Simulation summary

Within WC, α-magnesium hydride (at 1.5 gigapascals) is found to have a calculated direct gap E$_{g}$,dir of 4.546 eV.

trigonal Ti$_{2}$ZrSSe$_{5}$ (space group P3m1) (keeping the ZrSn$_{2}$SSe$_{5}$ lattice) was studied in HSE06, where its calculated direct gap E$_{g}$,dir equals 0.980 eV.

Within r2SCAN0, triclinic Sn$_{2}$PtPdS$_{8}$ (space group P$\bar{1}$) (+3.6% biaxial strain in (100), no Poisson relaxation) is found to have a calculated direct gap E$_{g}$,dir of 2.282 eV.

Within PBEsol, rhombohedral zinc hexafluorostannate (ZnSnF$_{6}$) (space group R$\bar{3}$) (+3% equibiaxial strain in (0001)) is found to have a calculated direct gap E$_{g}$,dir of 3.715 eV.